Simulation summary

| formula | space group | case | functional | result |
|---|---|---|---|---|
| wurtzite BP | - | +0.8% uniaxial strain along [0001] | GFN1-xTB (tight binding) | strain energy 0.966 meV atom⁻¹; tension-positive uniaxial stress 3.203 GPa |
| Mo2SSeTe2 | R3m | +2.4% biaxial strain in the (0001) plane, other dimensions held | DFT (LDA) | strain energy 15.99 meV atom⁻¹; average in-plane stress (tensile positive) 4.817 GPa |
| W3MoSe2Te6 | P3m1 | +2.4% uniaxial strain along [1-100] | r2SCAN+rVV10 | strain energy 5.964 meV atom⁻¹; tension-positive uniaxial stress 3.218 GPa |
| Tl2CdZnF6 | P4/mmm | -1.2% biaxial strain in the (001) plane | r2SCAN+SOC | strain energy 2.017 meV atom⁻¹; average in-plane stress (tensile positive) -1.763 GPa |
| B20 RuSi | - | +2.25% biaxial strain in the (001) plane | WC | strain energy 11.14 meV atom⁻¹; average in-plane stress (tensile positive) 6.187 GPa |
| β-Ag2CdI4 | I-42m | +1.2% biaxial strain in the (100) plane | GFN1-xTB (tight binding) | strain energy 0.482 meV atom⁻¹; average in-plane stress (tensile positive) 0.170 GPa |
| rhombohedral perovskite LaAlO3 | - | +1.6% uniaxial strain along [0001], other dimensions held | DFT-PBEsol | strain energy 3.382 meV atom⁻¹; tension-positive uniaxial stress 6.163 GPa |
| Ge2Si | I41/amd | -1% biaxial strain in the (110) plane | DFT (LDA) | strain energy 2.078 meV atom⁻¹; average in-plane stress (tensile positive) -1.538 GPa |
| CsRbHCl | R3m | +1.6% biaxial strain in the (0001) plane | WC | strain energy 0.688 meV atom⁻¹; average in-plane stress (tensile positive) 0.293 GPa |
| InGaPAs | P3m1 | +0.8% biaxial strain in the (10-10) plane | DFT (r2SCAN) | strain energy 1.394 meV atom⁻¹; average in-plane stress (tensile positive) 1.140 GPa |
| InGaAl2N4 | R-3m | -2% uniaxial strain along [0001] | PET-OMAD-S+D3(BJ) (machine-learned potential) | strain energy 6.684 meV atom⁻¹; tension-positive uniaxial stress -11.29 GPa |
| LiSi2P3 | Imm2 | +2.25% shear strain between [001] and [100] | DFT-PBEsol | strain energy 0.959 meV atom⁻¹; σ_shear 0.788 GPa |
| wurtzite CdTe | P63mc | -1% uniaxial strain along [0001] | SCAN | strain energy 0.413 meV atom⁻¹; tension-positive uniaxial stress -0.525 GPa |
| AgAlSe2 | P-4m2 | +2.4% biaxial strain in the (001) plane, other dimensions held | DFT-PBEsol | strain energy 9.157 meV atom⁻¹; average in-plane stress (tensile positive) 2.804 GPa |
| chalcopyrite CuBS2 | - | +3% biaxial strain in the (110) plane | MS-PBEl | strain energy 17.84 meV atom⁻¹; average in-plane stress (tensile positive) 6.918 GPa |
| SrOs2O6 | P-31m | +1% biaxial strain in the (0001) plane | r2SCAN-L | strain energy 1.959 meV atom⁻¹; average in-plane stress (tensile positive) 2.658 GPa |
| Ti3Co2Cu | P4/mmm | +3% biaxial strain in the (001) plane, other dimensions held | EAM (force field) | strain energy 18.69 meV atom⁻¹; average in-plane stress (tensile positive) 6.539 GPa |
| Al5P2As2Bi | R3m | -1.5% biaxial strain in the (0001) plane, other dimensions held | hybrid DFT (HSE06) | strain energy 6.183 meV atom⁻¹; average in-plane stress (tensile positive) -2.815 GPa |
| MgZn2O3 | I4/mmm | +2.25% biaxial strain in the (001) plane, other dimensions held | DFT-PBEsol | strain energy 9.416 meV atom⁻¹; average in-plane stress (tensile positive) 7.653 GPa |
| GaAl2N3 | Immm | -1.5% biaxial strain in the (010) plane | DFT-PBEsol | strain energy 5.948 meV atom⁻¹; average in-plane stress (tensile positive) -7.240 GPa |
| Al2Se3 | Cc | -1% biaxial strain in the (001) plane | DFT (r2SCAN) | strain energy 1.127 meV atom⁻¹; average in-plane stress (tensile positive) -0.735 GPa |
| wurtzite GaAs | - | -1.5% biaxial strain in the (11-20) plane | GFN1-xTB (tight binding) | strain energy 3.768 meV atom⁻¹; average in-plane stress (tensile positive) -1.694 GPa |
| ordered Hg0.75Zn0.25Se | R3m | +1% biaxial strain in the (11-20) plane | r2SCANh | strain energy 1.521 meV atom⁻¹; average in-plane stress (tensile positive) 0.873 GPa |
| Mg4ZnS3Se2 | R3m | -0.5% biaxial strain in the (0001) plane | DFT-PBEsol | strain energy 0.374 meV atom⁻¹; average in-plane stress (tensile positive) -0.518 GPa |